Task: estimate the r²SCAN result for MoNiCu₂ [P4mm, #99].
Answer: electronic density of states near the Fermi level (within about 0.4 eV) 0.643 states/eV per atom